Crystal & Space group & System & Theory & Remark & Defect formation energy [eV] \\
\hline
Ba6Au2Al & Fmmm & neutral Au interstitial, 27-atom cell, from the pure elements & WC & doubtful: it includes the strain energy of another functional's geometry & -0.95 \\
monoclinic ordered W$_{0.5}$Mo$_{0.5}$S$_{1.5}$Te$_{0.5}$ & Pm & neutral Mo-on-W antisite defect (next to 5 S and 1 Te), 24-atom supercell, elemental reference states & rev-vdW-DF2 & - & -0.29 \\
InGa2AlSe4 & P3m1 & neutral Ga-on-In antisite (next to 1 Ga and 3 Se), 48-atom cell, from the pure elements & HSE06+D3(BJ) & doubtful: it includes the strain energy of another functional's geometry & -0.25 \\
orthorhombic Bi1 Ca4 N1 Se1 & Cmcm & neutral Ca vacancy defect (site 3 of 3), 28-atom supercell, elemental reference states & PET-MAD-S 1.6+D3(BJ) (machine-learned potential) & - & 3.79 \\
monoclinic ordered MoS$_{1.25}$Te$_{0.75}$ & Pm & neutral Te-on-S antisite defect (site 5 of 5), 24-atom supercell, elemental reference states & SevenNet-0+D3(BJ) (machine-learned potential) & - & 1.06 \\
monoclinic Al4 Ga3 P3 Sb4 & Cm & neutral Ga vacancy defect (next to 2 P and 2 Sb), 42-atom supercell, elemental reference states & PET-MAD-S 1.6 (machine-learned potential) & - & 2.52 \\
monoclinic Ga8 Pd4 Y1 & C2/m & neutral Pd vacancy defect, 26-atom supercell, elemental reference states & rMS-RPBEl & doubtful: it includes the strain energy of another functional's geometry & 1.49 \\
orthorhombic As1 Au1 Te1 & Pnma & neutral native As interstitial, 24-atom supercell, elemental reference states & HSE06 & doubtful: it includes the strain energy of another functional's geometry & 1.35 \\
orthorhombic Ag1 Cu1 In4 & Fmmm & neutral native Ag interstitial, 24-atom supercell, elemental reference states & HSE06 & doubtful: it includes the strain energy of another functional's geometry & 0.48 \\
monoclinic Al1 Cu2 Ti1 & P2/m & neutral Al-on-Cu antisite defect (next to 4 Al, 6 Cu and 2 Ti), 36-atom supercell, elemental reference states & SCAN+rVV10 & doubtful: it includes the strain energy of another functional's geometry & -0.68 \\
orthorhombic ordered ZnS$_{0.25}$Se$_{0.5}$Te$_{0.25}$ & Amm2 & neutral Zn vacancy defect (next to 2 S and 2 Se), 32-atom supercell, elemental reference states & r2SCAN & - & 3.08 \\
monoclinic Ba2 In2 O5 & C2/c & neutral In vacancy defect, 36-atom supercell, elemental reference states & r2SCAN+D3(BJ) & - & 7.31 \\